First-principles data

Within r²SCAN+rVV10, rhombohedral LaAlO3 (10-14) (distorted by relaxation) grown on fluorite-type NiSi2 (110) (remark: this method missed its lab check) is found to have a static ε_zz of the film (z along the normal) of 27.2.

Within r²SCAN+rVV10, monoclinic Nb2O5 (100) grown on hexagonal WN (0001) (remark: it rests on a soft mode; this method missed its lab check) is found to have a static ε_zz of the film (z along the normal) of 39.8.

tetragonal LaOCl (001) grown on tetragonal WSi2 (101) was studied in r²SCAN+rVV10 (remark: this method missed its lab check), where its static ε_zz of the film (z along the normal) equals 10.5.

Pnma LaScO3(100) on Pnma SrRuO3(100) was studied in r²SCAN+rVV10 (remark: this method missed its lab check), where its static ε_zz of the film (z along the normal) equals 27.8.

zircon-type HfSiO4 (110) grown on cubic TiN (100) was studied in r²SCAN+rVV10 (remark: this method missed its lab check), where its static ε_zz of the film (z along the normal) equals 11.4.

Within r²SCAN+rVV10, cubic La2O3 (110) grown on fcc Au (110) (remark: this method missed its lab check) is found to have a static ε_zz of the film (z along the normal) of 16.7.

Within r²SCAN+rVV10, Fd-3m La2Zr2O7(110) on Fm-3m Al(110) (remark: this method missed its lab check) is found to have a static ε_zz of the film (z along the normal) of 28.1.

monoclinic HfO2 (11-1) grown on tetragonal WSi2 (001) was studied in r²SCAN+rVV10 (remark: this method missed its lab check), where its static ε_zz of the film (z along the normal) equals 16.8.

Within r²SCAN+rVV10, hexagonal BN (0001) grown on bcc W (111) (remark: this method missed its lab check) is found to have a static ε_zz of the film (z along the normal) of 3.25.

amorphous SiO2 grown on 3C-SiC (001), slab 3 of 3 was studied in r²SCAN+rVV10 (remark: not checked against measurements), where its static ε_zz of the film (z along the normal) equals 3.99.

Within r²SCAN+rVV10, Cm ScAl3N4(010) on monolayer MoS2 (remark: this method missed its lab check) is found to have a static ε_zz of the film (z along the normal) of 9.15.

Within r²SCAN+rVV10, F-43m BN(110) on P42/mnm RuO2(100) (remark: this method missed its lab check) is found to have a static ε_zz of the film (z along the normal) of 7.16.

Within r²SCAN+rVV10, monoclinic ZrO2 (110) grown on cubic Ir (100) (remark: this method missed its lab check) is found to have a static ε_zz of the film (z along the normal) of 21.1.

R-3m YOF(0001) on Im-3m Nb(100) was studied in r²SCAN+rVV10 (remark: this method missed its lab check), where its static ε_zz of the film (z along the normal) equals 11.3.

Within r²SCAN+rVV10, ferroelectric orthorhombic ZrO2 (100) grown on fcc Ni (100) (remark: this method missed its lab check) is found to have a static ε_zz of the film (z along the normal) of 20.9.

monoclinic La2Si2O7 (001) grown on rutile RuO2 (101) was studied in r²SCAN+rVV10 (remark: this method missed its lab check), where its static ε_zz of the film (z along the normal) equals 10.7.